Relaxed structures from a DFT study of a Si dangling bond (backed by two C and one O) near the interface of SiO2 on 3C-SiC(001)

They can include metastable forms and reference structures, such as a clean host or a free molecule. Learned potentials proposed many of the starting structures, and made any amorphous part.

A reaction's end (C78FH4O73Si115, net moment 1 μB), relaxed in r2SCAN:
271
Lattice="11.1075 0 0 0 11.1075 0 -0.1106 0.0159 25.7535" pbc="T T T"
O 9.473 7.995 0.008
O 4.948 9.203 0.018
Si 0.578 4.379 0.495
Si 7.893 4.891 0.544
Si 3.508 5.713 0.483
Si 5.773 7.928 0.598
Si 8.609 9.248 0.593
Si 2.72 1.569 0.668
Si 10.994 0.107 0.814
Si 6.673 1.005 0.755
Si 9.391 2.442 0.816
Si 5.163 3.362 0.828
Si 10.238 6.855 0.829
Si 1.495 8.867 0.757
Si 4.196 10.297 0.898
C 2.077 5.064 1.56
C 4.609 6.842 1.608
C 6.478 4.299 1.734
C 7.203 8.565 1.667
C 1.271 0.942 1.762
C 8.05 1.685 1.848
C 3.83 2.527 1.825
C 10.649 3.429 1.767
C 8.924 5.937 1.758
C 0.407 7.76 1.809
C 9.711 10.263 1.775
C 5.509 0.048 1.878
C 2.876 9.451 1.868
Si 2.925 3.841 2.797
Si 5.534 5.587 2.763
Si 1.275 6.404 2.777
Si 8.037 7.25 2.796
Si 3.76 8.097 2.814
Si 8.884 0.408 2.899
Si 0.42 2.194 2.861
Si 7.256 3.017 2.896
Si 9.79 4.694 2.87
Si 10.603 9 2.888
Si 6.383 9.836 2.856
Si 2.072 10.746 2.921
Si 4.662 1.3 2.954
C 10.217 1.299 3.934
C 4.231 4.723 3.873
C 11.088 5.569 3.911
C 6.772 6.431 3.912
C 2.521 7.239 3.919
C 9.321 8.11 3.925
C 5.072 8.96 3.909
C 3.365 0.455 4.006
C 5.953 2.174 3.985
C 1.677 3.028 3.958
C 8.524 3.861 3.979
C 0.78 9.866 3.966
C 7.633 10.666 3.988
Si 11.051 0.03 5.05
Si 9.37 2.573 5.045
Si 5.077 3.457 5.023
Si 0.818 4.299 5.033
Si 7.643 5.153 5.023
Si 3.381 5.982 5.006
Si 10.209 6.843 5.006
Si 5.925 7.698 5.017
Si 1.656 8.547 5.01
Si 8.489 9.389 5.046
Si 4.224 10.248 5.034
Si 6.792 0.864 5.055
Si 2.516 1.745 5.062
C 5.504 0.003 6.131
C 1.23 0.882 6.138
C 8.084 1.716 6.127
C 3.804 2.596 6.132
C 10.647 3.438 6.133
C 6.361 4.302 6.113
C 2.099 5.145 6.119
C 8.93 5.998 6.116
C 4.646 6.846 6.109
C 0.377 7.701 6.102
C 7.207 8.542 6.13
C 2.935 9.402 6.114
C 9.776 10.259 6.122
Si 8.932 0.431 7.211
Si 4.653 1.297 7.212
Si 0.382 2.156 7.231
Si 7.222 3.007 7.195
Si 2.944 3.868 7.216
Si 9.782 4.717 7.215
Si 5.502 5.574 7.2
Si 1.234 6.427 7.2
Si 8.076 7.273 7.217
Si 3.787 8.125 7.203
Si 10.639 8.983 7.203
Si 6.365 9.83 7.218
Si 2.08 10.695 7.211
C 3.358 0.446 8.306
C 10.206 1.28 8.307
C 5.952 2.149 8.285
C 1.664 3.018 8.318
C 8.501 3.848 8.297
C 4.223 4.725 8.293
C 11.066 5.579 8.307
C 6.784 6.411 8.293
C 2.497 7.29 8.295
C 9.372 8.134 8.305
C 5.069 8.98 8.298
C 0.797 9.841 8.304
C 7.664 10.681 8.3
Si 6.819 0.863 9.369
Si 2.51 1.735 9.404
Si 9.354 2.556 9.389
Si 5.092 3.436 9.362
Si 0.807 4.301 9.405
Si 7.637 5.126 9.377
Si 3.347 6.007 9.369
Si 10.223 6.864 9.407
Si 5.93 7.693 9.373
Si 1.64 8.567 9.4
Si 8.531 9.413 9.404
Si 4.212 10.266 9.384
Si 11.049 11.111 9.413
C 5.529 0.017 10.421
C 8.927 5.982 10.442
C 4.619 6.848 10.448
C 7.245 8.531 10.437
C 1.203 0.875 10.493
C 8.101 1.687 10.497
C 3.822 2.61 10.456
C 10.628 3.412 10.475
C 6.364 4.257 10.476
C 2.077 5.19 10.491
C 0.381 7.743 10.54
C 2.906 9.419 10.49
C 9.799 10.261 10.562
Si 4.693 1.306 11.496
Si 2.962 3.917 11.536
Si 9.756 4.692 11.518
Si 5.478 5.566 11.514
Si 8.087 7.244 11.535
Si 6.384 9.82 11.466
Si 0.368 2.16 11.602
Si 7.241 2.952 11.566
Si 1.218 6.465 11.634
Si 3.765 8.121 11.55
Si 2.061 10.725 11.58
Si 8.945 0.433 11.669
Si 10.644 8.993 11.709
C 3.406 0.486 12.537
C 6.76 6.409 12.549
C 5.096 8.99 12.509
C 1.719 3.026 12.578
C 8.483 3.841 12.636
C 10.999 5.559 12.598
C 7.623 10.608 12.631
C 5.978 2.096 12.675
C 4.216 4.757 12.672
C 2.498 7.304 12.801
C 9.345 8.043 12.752
C 0.809 9.924 12.837
C 10.197 1.342 12.857
Si 4.252 10.286 13.521
Si 2.684 1.822 13.615
Si 0.846 4.313 13.604
Si 7.487 5.075 13.617
Si 5.949 7.73 13.566
Si 6.63 0.634 13.708
Si 5.089 3.43 13.659
Si 3.56 6.117 13.848
Si 9.957 6.56 13.784
Si 8.338 9.265 13.769
Si 9.473 2.819 13.858
Si 1.868 8.764 13.874
Si 0.214 0.272 13.979
O 3.874 2.623 14.444
O 6.29 4.267 14.438
O 4.828 6.985 14.44
O 3.181 9.543 14.443
O 5.345 11.034 14.425
O 1.563 1.069 14.498
O 10.796 3.558 14.465
O 8.634 5.838 14.468
O 7.066 8.482 14.478
H 9.17 9.764 14.852
O 7.563 0.693 15.013
O 10.856 6.56 15.122
O 8.635 2.832 15.296
O 2.998 5.65 15.293
O 1.18 8.56 15.319
O 10.679 0.045 15.469
Si 7.902 1.683 16.221
Si 0.442 7.479 16.236
H 8.993 4.069 16.456
Si 10.551 0.735 16.941
O 2.073 4.02 16.935
Si 2.616 5.534 16.86
O 6.564 2.043 17.027
O 0.16 2.182 16.982
H 5.879 9.595 16.968
O 8.97 1 17.194
O 1.434 6.604 17.152
O 10.473 8.186 17.165
F 8.868 4.358 17.342
Si 1.146 3.093 17.868
O 5.929 9.576 17.927
O 5.737 4.256 17.968
O 3.742 5.848 17.974
O -0.027 10.908 18.14
O 6.111 6.92 18.164
Si 6.078 2.744 18.411
O 8.256 8.372 18.391
O 2.119 2.032 18.608
Si 5.23 5.648 18.596
Si 9.767 7.898 18.589
Si 6.676 8.35 18.671
O 0.352 4.103 18.848
O 9.82 6.322 18.929
O 4.765 2.028 19.088
O 7.344 2.731 19.409
Si 10.607 10.479 19.633
Si 3.269 2.178 19.726
Si 10.53 5.099 19.715
O 10.523 8.849 19.683
O 9.111 11.028 19.883
O 5.388 5.524 20.206
O 3.104 3.67 20.31
O 6.458 8.557 20.267
O 9.447 4.127 20.423
O 0.456 0.072 20.731
Si 8.157 3.201 20.726
O 0.349 5.918 20.771
O 6.66 0.016 20.874
O 2.861 1.191 20.949
O 2.023 8.233 20.875
O 4.303 9.727 21.097
Si 8.241 0.287 21.185
Si 5.906 9.721 21.251
O 8.532 1.844 21.537
O 2.866 5.913 21.455
Si 1.506 6.785 21.451
O 7.171 4.076 21.635
Si 5.886 5.026 21.665
Si 1.599 0.554 21.771
Si 3.174 4.373 21.757
Si 3.012 9.121 21.848
O 4.665 4.204 22.339
O 8.702 10.39 22.399
O 2.168 10.34 22.49
O 6.264 6.269 22.593
O 2.106 3.83 22.815
O 6.318 9.468 22.808
O 1.007 1.544 22.934
O 1.117 7.03 23.019
O 3.474 8.165 23.074
O 8.195 7.795 23.323
Si 7.855 9.386 23.357
Si 1.459 2.81 23.863
Si 7.092 6.731 23.878
Si 2.387 7.367 23.97
O 2.965 6.074 24.705
O 0.389 3.58 24.811
O 7.697 5.576 24.816
O 6.054 7.356 24.923
O 8.072 9.866 24.888
O 2.481 2.412 25.042
O 2.018 8.24 25.228
H 7.057 0.245 25.411
O 10.061 1.271 25.737
O 5.77 2.224 25.716
O 8.515 3.565 25.703
O 4.349 4.513 25.719
O 10.89 5.772 25.692
O 0.532 10.07 25.749
O 3.332 0.289 25.751

A reaction's end (C78FH4O73Si115, net moment 1 μB), relaxed in r2SCAN:
271
Lattice="11.1075 0 0 0 11.1075 0 -0.1106 0.0159 25.7535" pbc="T T T"
O 9.465 7.99 0.003
O 4.94 9.201 0.014
Si 0.573 4.38 0.499
Si 3.508 5.71 0.482
Si 7.896 4.888 0.552
Si 5.772 7.933 0.603
Si 8.611 9.25 0.591
Si 2.719 1.567 0.667
Si 10.991 0.107 0.813
Si 6.668 1 0.754
Si 9.387 2.439 0.815
Si 5.163 3.359 0.825
Si 10.234 6.853 0.829
Si 1.488 8.866 0.753
Si 4.191 10.297 0.896
C 2.075 5.063 1.556
C 4.608 6.84 1.603
C 6.476 4.296 1.73
C 7.202 8.569 1.664
C 1.269 0.941 1.757
C 8.046 1.681 1.845
C 3.828 2.526 1.821
C 10.645 3.427 1.765
C 8.924 5.936 1.76
C 0.404 7.759 1.804
C 9.71 10.262 1.772
C 5.504 0.046 1.875
C 2.871 9.447 1.861
Si 2.923 3.838 2.796
Si 5.533 5.584 2.762
Si 1.272 6.403 2.776
Si 8.035 7.25 2.796
Si 3.756 8.095 2.812
Si 8.882 0.405 2.899
Si 0.417 2.191 2.861
Si 7.253 3.013 2.896
Si 9.788 4.692 2.873
Si 10.601 8.998 2.887
Si 6.38 9.836 2.857
Si 2.069 10.743 2.918
Si 4.659 1.298 2.953
C 10.214 1.296 3.931
C 4.228 4.721 3.868
C 11.087 5.566 3.908
C 6.769 6.429 3.908
C 2.518 7.236 3.914
C 9.319 8.108 3.921
C 5.068 8.957 3.905
C 3.361 0.451 4.002
C 5.95 2.171 3.982
C 1.675 3.025 3.955
C 8.52 3.857 3.976
C 0.779 9.863 3.963
C 7.63 10.664 3.986
Si 11.048 0.026 5.047
Si 9.367 2.57 5.041
Si 5.073 3.454 5.019
Si 0.816 4.295 5.029
Si 7.639 5.15 5.019
Si 3.378 5.979 5.002
Si 10.207 6.84 5.003
Si 5.923 7.695 5.014
Si 1.655 8.544 5.006
Si 8.487 9.385 5.043
Si 4.221 10.245 5.03
Si 6.788 0.861 5.052
Si 2.513 1.741 5.059
C 1.227 0.877 6.137
C 8.08 1.713 6.122
C 3.8 2.592 6.128
C 10.644 3.434 6.128
C 6.355 4.3 6.107
C 2.097 5.141 6.113
C 8.928 5.994 6.112
C 4.643 6.843 6.106
C 0.376 7.696 6.098
C 7.205 8.537 6.126
C 2.932 9.398 6.111
C 9.775 10.253 6.118
C 5.5 11.106 6.127
Si 8.928 0.425 7.206
Si 4.649 1.292 7.21
Si 0.379 2.152 7.229
Si 7.215 3.005 7.189
Si 2.941 3.864 7.214
Si 9.78 4.712 7.213
Si 5.498 5.57 7.199
Si 1.234 6.422 7.197
Si 8.074 7.268 7.217
Si 3.784 8.121 7.203
Si 10.639 8.977 7.201
Si 6.361 9.825 7.216
Si 2.079 10.688 7.213
C 3.357 0.442 8.308
C 10.202 1.273 8.3
C 5.944 2.148 8.28
C 1.663 3.013 8.316
C 8.493 3.844 8.29
C 4.217 4.722 8.292
C 11.068 5.573 8.302
C 6.779 6.407 8.292
C 2.496 7.282 8.294
C 9.374 8.126 8.301
C 5.065 8.975 8.298
C 0.798 9.829 8.304
C 7.66 10.677 8.294
Si 6.812 0.862 9.353
Si 2.51 1.733 9.397
Si 9.345 2.55 9.368
Si 5.084 3.434 9.354
Si 0.805 4.295 9.393
Si 7.628 5.12 9.365
Si 3.344 6.002 9.367
Si 10.229 6.855 9.397
Si 5.926 7.689 9.369
Si 1.642 8.554 9.399
Si 8.53 9.406 9.387
Si 4.208 10.258 9.381
Si 11.045 11.1 9.396
C 5.526 0.022 10.414
C 8.927 5.973 10.429
C 7.246 8.53 10.429
C 1.2 0.864 10.483
C 8.092 1.684 10.487
C 3.817 2.613 10.469
C 10.618 3.405 10.459
C 6.351 4.254 10.476
C 2.072 5.184 10.5
C 4.614 6.84 10.455
C 2.904 9.405 10.499
C 0.389 7.721 10.555
C 9.799 10.248 10.55
Si 4.693 1.303 11.5
Si 2.963 3.925 11.549
Si 9.736 4.678 11.497
Si 5.473 5.564 11.524
Si 8.092 7.239 11.515
Si 6.388 9.83 11.451
Si 8.934 0.416 11.642
Si 0.35 2.14 11.569
Si 7.216 2.942 11.552
Si 3.77 8.109 11.567
Si 2.059 10.716 11.574
Si 1.23 6.445 11.663
Si 10.646 8.982 11.702
C 3.399 0.481 12.534
C 6.773 6.41 12.537
C 5.107 9.007 12.491
C 1.696 3.008 12.569
C 8.46 3.845 12.616
C 10.971 5.519 12.621
C 7.629 10.612 12.627
C 5.979 2.085 12.694
C 4.211 4.764 12.714
C 9.35 8.03 12.73
C 10.179 1.321 12.829
C 0.809 9.916 12.835
C 2.51 7.273 12.866
Si 0.738 4.211 13.501
Si 6.013 7.777 13.524
Si 4.253 10.282 13.512
Si 2.682 1.805 13.607
Si 7.47 5.077 13.618
Si 6.634 0.612 13.728
Si 5.085 3.421 13.67
Si 8.381 9.277 13.737
Si 9.318 2.718 13.779
Si 9.927 6.565 13.784
Si 0.202 0.257 13.948
Si 1.875 8.764 13.873
Si 3.661 6.144 13.961
O 3.857 2.613 14.448
O 4.913 7.078 14.425
O 3.184 9.547 14.445
O 5.333 11.029 14.431
O 1.537 1.082 14.493
O 10.725 3.441 14.515
O 6.283 4.268 14.451
O 8.621 5.824 14.475
O 7.117 8.51 14.465
F 1.589 4.788 14.678
H 9.24 9.766 14.803
O 7.531 0.609 15.084
O 10.806 6.613 15.128
O 8.56 2.793 15.237
O 1.185 8.591 15.324
H 10.977 3.096 15.432
O 10.652 0.111 15.459
O 3.428 5.744 15.537
Si 7.874 1.681 16.219
Si 0.455 7.496 16.221
O 0.23 2.292 16.841
Si 10.568 0.813 16.915
H 5.888 9.544 16.938
Si 2.735 5.608 16.971
O 6.557 2.067 17.051
O 2.218 4.077 17.096
O 1.461 6.603 17.105
O 9.011 1.142 17.216
O 10.504 8.212 17.168
Si 1.189 3.143 17.886
O 5.928 9.545 17.898
O 5.651 4.274 17.963
O -0.001 11.028 18.137
O 3.719 5.968 18.205
O 6.175 6.891 18.208
Si 6.033 2.773 18.416
O 8.274 8.405 18.4
O 2.053 2.015 18.647
Si 9.784 7.924 18.577
Si 5.242 5.668 18.673
Si 6.692 8.353 18.674
O 0.251 4.092 18.792
O 9.809 6.329 18.89
O 4.733 2.023 19.081
O 7.305 2.828 19.415
O 10.563 8.886 19.647
Si 10.619 10.518 19.611
Si 3.244 2.169 19.739
Si 10.515 5.125 19.714
O 9.107 11.023 19.848
O 3.088 3.664 20.314
O 5.469 5.479 20.258
O 6.459 8.578 20.264
O 9.414 4.181 20.43
O 0.445 0.098 20.731
Si 8.145 3.219 20.748
O 0.381 5.929 20.723
O 6.665 0.032 20.861
O 2.048 8.232 20.859
O 2.858 1.183 20.963
O 4.307 9.749 21.107
Si 8.252 0.283 21.162
Si 5.91 9.74 21.253
O 2.89 5.906 21.45
Si 1.537 6.785 21.436
O 8.565 1.84 21.487
O 7.183 4.026 21.737
Si 5.903 4.988 21.734
Si 1.588 0.554 21.785
Si 3.172 4.363 21.767
Si 3.018 9.124 21.849
O 4.656 4.17 22.36
O 8.713 10.388 22.374
O 2.15 10.329 22.485
O 6.263 6.25 22.631
O 2.085 3.831 22.808
O 6.328 9.491 22.806
O 0.999 1.544 22.941
O 1.128 7.019 22.996
O 3.475 8.165 23.071
O 8.197 7.801 23.306
Si 7.867 9.394 23.352
Si 1.452 2.812 23.871
Si 7.109 6.738 23.896
Si 2.385 7.364 23.967
O 2.969 6.076 24.7
O 0.382 3.581 24.812
O 7.716 5.585 24.826
O 6.071 7.375 24.927
O 8.095 9.876 24.877
O 2.482 2.412 25.038
O 1.994 8.239 25.212
H 7.045 0.233 25.412
O 3.329 0.288 25.745
O 10.058 1.271 25.733
O 5.769 2.221 25.712
O 8.511 3.562 25.701
O 4.348 4.511 25.713
O 10.886 5.771 25.688
O 0.528 10.072 25.743

A reaction's end (C78FH4O73Si115, net moment 1 μB), relaxed in r2SCAN:
271
Lattice="11.1075 0 0 0 11.1075 0 -0.1106 0.0159 25.7535" pbc="T T T"
O 4.951 9.204 0.005
Si 0.579 4.379 0.483
Si 7.897 4.892 0.536
Si 3.51 5.714 0.469
Si 5.776 7.929 0.586
Si 8.618 9.249 0.588
Si 6.673 1.005 0.741
Si 2.722 1.569 0.651
Si 1.496 8.869 0.744
Si 10.996 0.108 0.803
Si 9.392 2.443 0.804
Si 5.166 3.364 0.813
Si 10.241 6.854 0.818
Si 4.199 10.298 0.886
C 2.079 5.065 1.546
C 4.611 6.843 1.594
C 1.274 0.944 1.747
C 6.48 4.301 1.72
C 8.928 5.938 1.748
C 7.206 8.566 1.654
C 8.051 1.684 1.834
C 3.832 2.529 1.809
C 10.651 3.43 1.754
C 0.411 7.761 1.795
C 9.716 10.264 1.766
C 5.51 0.049 1.865
C 2.878 9.451 1.853
Si 0.423 2.195 2.849
Si 2.928 3.842 2.784
Si 5.537 5.588 2.751
Si 1.277 6.405 2.765
Si 8.04 7.251 2.785
Si 3.762 8.098 2.802
Si 6.385 9.837 2.844
Si 8.887 0.41 2.888
Si 4.664 1.302 2.94
Si 7.258 3.018 2.884
Si 9.793 4.695 2.86
Si 10.608 9.001 2.878
Si 2.075 10.747 2.908
C 10.22 1.3 3.922
C 1.681 3.03 3.945
C 4.234 4.724 3.859
C -0.016 5.57 3.898
C 6.774 6.433 3.899
C 2.523 7.24 3.906
C 9.324 8.111 3.912
C 5.074 8.961 3.896
C 3.367 0.456 3.993
C 5.955 2.175 3.972
C 8.526 3.861 3.966
C 0.784 9.868 3.954
C 7.635 10.667 3.975
Si 11.054 0.032 5.038
Si 6.794 0.866 5.043
Si 2.519 1.746 5.05
Si 9.372 2.575 5.033
Si 5.08 3.458 5.011
Si 0.821 4.3 5.022
Si 7.645 5.154 5.012
Si 3.384 5.983 4.995
Si 10.212 6.844 4.995
Si 5.928 7.699 5.006
Si 1.66 8.549 4.999
Si 8.492 9.39 5.035
Si 4.227 10.25 5.022
C 5.507 0.004 6.118
C 1.233 0.884 6.126
C 8.086 1.717 6.114
C 3.807 2.597 6.119
C 10.649 3.439 6.12
C 6.363 4.303 6.1
C 2.102 5.147 6.106
C 8.933 5.999 6.104
C 4.649 6.847 6.097
C 0.38 7.702 6.09
C 7.21 8.543 6.117
C 2.938 9.403 6.101
C 9.779 10.26 6.109
Si 8.934 0.433 7.2
Si 4.657 1.298 7.201
Si 0.385 2.157 7.219
Si 7.225 3.009 7.184
Si 2.947 3.869 7.205
Si 9.785 4.719 7.204
Si 5.505 5.575 7.189
Si 1.237 6.428 7.189
Si 8.079 7.275 7.207
Si 3.79 8.127 7.192
Si 10.642 8.985 7.192
Si 6.368 9.832 7.208
Si 2.083 10.696 7.2
C 3.362 0.448 8.294
C 10.208 1.282 8.294
C 5.955 2.15 8.273
C 1.667 3.02 8.306
C 8.503 3.849 8.285
C 4.227 4.726 8.281
C 11.069 5.581 8.295
C 6.786 6.413 8.281
C 2.5 7.292 8.282
C 9.374 8.136 8.293
C 5.072 8.982 8.287
C 0.8 9.843 8.291
C 7.667 10.683 8.289
Si 11.051 0.005 9.402
Si 6.823 0.866 9.36
Si 2.513 1.736 9.393
Si 9.357 2.558 9.378
Si 5.097 3.437 9.351
Si 0.81 4.302 9.394
Si 7.64 5.128 9.366
Si 3.351 6.009 9.358
Si 10.225 6.865 9.396
Si 5.932 7.694 9.363
Si 1.643 8.569 9.388
Si 8.534 9.415 9.394
Si 4.215 10.268 9.374
C 5.532 0.019 10.41
C 3.826 2.611 10.444
C 8.929 5.983 10.43
C 4.621 6.849 10.438
C 7.248 8.533 10.427
C 1.204 0.877 10.48
C 8.104 1.69 10.487
C 10.63 3.414 10.462
C 6.368 4.258 10.465
C 2.08 5.192 10.479
C 0.385 7.745 10.526
C 2.909 9.42 10.478
C 9.801 10.265 10.55
Si 4.698 1.308 11.487
Si 2.967 3.917 11.523
Si 9.757 4.692 11.507
Si 5.482 5.567 11.504
Si 8.089 7.245 11.525
Si 3.769 8.123 11.541
Si 6.388 9.822 11.459
Si 0.369 2.161 11.592
Si 7.247 2.956 11.56
Si 1.22 6.467 11.621
Si 2.064 10.727 11.567
Si 8.948 0.437 11.662
Si 10.646 8.995 11.695
C 3.408 0.488 12.523
C 6.762 6.408 12.539
C 5.098 8.992 12.5
C 1.724 3.026 12.562
C 8.489 3.846 12.631
C 11.002 5.559 12.581
C 7.627 10.611 12.621
C 5.983 2.099 12.665
C 4.218 4.757 12.66
C 9.351 8.047 12.735
C 10.2 1.35 12.849
C 2.498 7.306 12.791
C 0.812 9.926 12.824
Si 4.256 10.288 13.511
Si 2.686 1.822 13.601
Si 5.094 3.431 13.648
Si 0.851 4.315 13.585
Si 7.493 5.078 13.614
Si 5.952 7.73 13.558
Si 6.634 0.635 13.703
Si 3.561 6.117 13.835
Si 9.961 6.563 13.765
Si 8.341 9.265 13.758
Si 9.476 2.833 13.871
Si 1.87 8.769 13.862
Si 0.215 0.276 13.96
O 3.875 2.626 14.433
O 6.291 4.271 14.43
O 4.827 6.983 14.428
O 3.181 9.548 14.431
O 5.34 11.05 14.407
O 1.566 1.069 14.488
O 10.817 3.559 14.457
O 8.638 5.856 14.455
O 7.077 8.476 14.457
H 9.178 9.76 14.837
O 7.562 0.683 15.011
O 10.877 6.56 15.093
O 8.642 2.832 15.291
O 3.002 5.65 15.288
O 1.186 8.572 15.314
O 10.679 0.039 15.452
Si 7.914 1.693 16.196
Si 0.444 7.481 16.212
Si 2.612 5.539 16.849
Si 10.541 0.722 16.919
O 2.073 4.022 16.937
O 6.58 2.076 17.012
O 0.188 2.151 16.972
O 1.427 6.605 17.143
O 10.451 8.173 17.131
O 8.973 1.01 17.192
Si 1.155 3.078 17.849
H 5.121 9.819 17.839
O 5.792 4.311 17.943
O 6.067 9.657 17.903
H 2.552 0.162 18.024
O 3.728 5.83 17.98
O -0.011 10.895 18.116
O 6.042 6.989 18.177
F 3.11 10.531 18.156
Si 6.112 2.792 18.385
O 8.249 8.355 18.403
O 2.164 2.006 18.569
Si 5.224 5.674 18.592
Si 9.76 7.873 18.556
Si 6.673 8.39 18.691
O 0.327 4.056 18.84
O 9.812 6.273 18.854
O 4.801 2.096 19.095
O 7.402 2.786 19.36
O 10.541 8.814 19.649
Si 10.632 10.447 19.61
Si 3.297 2.201 19.721
Si 10.545 5.099 19.702
O 9.14 10.999 19.873
O 5.395 5.513 20.197
O 3.061 3.687 20.286
O 6.486 8.535 20.307
O 9.458 4.157 20.445
O 0.494 0.048 20.695
Si 8.174 3.207 20.719
O 0.369 5.953 20.715
O 2.881 1.207 20.932
O 2.044 8.253 20.855
O 6.685 11.119 20.861
O 4.329 9.735 21.089
Si 8.267 0.275 21.168
Si 5.931 9.721 21.262
O 2.874 5.925 21.436
Si 1.523 6.808 21.426
O 8.558 1.837 21.498
O 7.16 4.045 21.63
Si 1.616 0.557 21.749
Si 3.161 4.382 21.741
Si 5.885 5.011 21.657
Si 3.034 9.132 21.835
O 4.653 4.188 22.311
O 8.722 10.387 22.39
O 2.195 10.355 22.478
O 6.269 6.249 22.587
O 2.092 3.845 22.799
O 6.329 9.497 22.825
O 1.01 1.553 22.898
O 1.124 7.039 22.991
O 3.481 8.168 23.059
O 8.191 7.799 23.311
Si 7.87 9.393 23.358
Si 1.457 2.812 23.846
Si 7.094 6.73 23.87
Si 2.389 7.372 23.954
O 2.964 6.079 24.69
O 0.389 3.578 24.798
O 7.704 5.58 24.808
O 6.05 7.356 24.908
O 8.097 9.878 24.883
O 2.482 2.404 25.017
O 2.013 8.247 25.206
H 7.049 0.242 25.395
O 3.336 0.289 25.736
O 10.063 1.272 25.724
O 5.773 2.227 25.702
O 8.518 3.566 25.69
O 4.35 4.515 25.701
O 10.892 5.772 25.677
O 9.364 8.009 25.75
O 0.533 10.073 25.735
